Computed values

[DSH] ScNaO₂ (R3̄m), on the lattice of NaYbO2: computed electronic band gap = 6.92 eV
[OFR2] AlGaFe (I4mm), at 4 GPa (remark: doubtful: the gap is so narrow that the bands may be crossed or inverted): computed minimum direct energy gap = 0.535 eV
[DFT-LDA] indium β-alumina (Al₁₁InO₁₇): computed minimum direct energy gap = 3.808 eV
[QSGW] PNO₂F₆ (C2/m), at 2 GPa: computed electronic band gap = 11.45 eV
[MACE-MPA-0 (machine-learned potential)] Hf2AuAl (I4/mmm): formation enthalpy = -0.41 eV per atom
[B1WC] ZnCd₂PbSe₄ (Pm), Pm order with 62% unlike pairs: computed electronic band gap = 1.34 eV
[N12-SX] PtNiCo₂W₂Ti₂ (Cmmm): computed electronic band gap = 0.00 eV
[HSE06 hybrid DFT] BaSrAu3Ge4As (Pmm2): density of states within about 0.2 eV of the Fermi energy = 0.308 states/eV per atom